Computed values

Q: What does HSE06-D3(BJ)//r2SCAN+rVV10 give for the reaction N-H* + Hf(NMe2)4 → N-Hf(NMe2)3* + HNMe2 (first ligand exchange) on GaN (10-10) surface, NH2:Ga = 1:1 and H:N = 1:1 in the top layer, NH2 on Ga and H on N (A = 0.99 nm² per surface cell) (remark: r2SCAN+rVV10 missed its lab check on barriers)?
A: The forward reaction barrier from the adsorbed state is 0.65 eV, the transition-state energy relative to the separated reactants is -0.58 eV, the activation energy of the reverse reaction starting from the adsorbed products is 0.55 eV and the ΔE‡_overall, largest rise from any state to a subsequent one, desorption step included is 0.65 eV.

Task: estimate the RPBE ΔSCF on r2SCAN+rVV10 geometries result for a Si atom (bonded to N and 3 C) of intact adsorbed SiMe3(NEt2) on Ru(0001)-(2×2) with 0.25 ML of O in hcp sites (coverage = 0.99/nm2) (remark: its lab check passed, but had no case like this; the hole is probably overscreened in this small cell).
Answer: silicon 2p3/2 electron binding energy below the Fermi level after calibration against a single experimental peak 100.50 eV